First-principles data

Q: What does DFT (PBEsol) give for BaTi₂HfO₆ [R32] (at 3 GPa)?
A: The magnetic moment is 0.13 μB/atom.

Q: What does MACE-MPA-0 (machine-learned potential) give for SrCeH₆ [R3̄m] (+2.25% shear strain between [0001] and [1-100])?
A: The energy relative to the unstrained cell is 0.751 meV/atom and the shear stress is 1.029 GPa.

Task: estimate the PET-OMat-S (machine-learned potential) result for beta′-NbRu (at 12 GPa) (remark: without LO-TO splitting).
Answer: highest zone-center phonon 181 cm-1

Task: estimate the RPBE result for Mg₂CdZnSe₄ [P4mm].
Answer: theoretical smallest direct gap 0.706 eV